formula & case & functional & remark & mean length of the stretching bonds [Å] & Cartesian force constant between the bond's two atoms (along the bond) [eV/Å²] & share of the named motion in the band [%] \\
\hline
α-cristobalite SiO$_{2}$(101) surface with 4.9 single silanol groups per nm² & band of the Si-O stretch of O bonded to B and Si (mixed with the bend of OH bonded to Si; bend of OH bonded to B; the higher in wavenumber of 2 such; one mode per cell) at the reacting site after the step B-O-H* + Hf(NMe2)4 → B-O-Hf(NMe2)3* + HNMe2 (earlier: BCl3 binds at O-H and loses Cl as HCl, then H2O replaces the grafted group's Cl with OH, releasing HCl (twice)), 1.6 nm² surface cell & r2SCAN+rVV10 & the product may have lower forms & 1.616 & 26.3 & 27 \\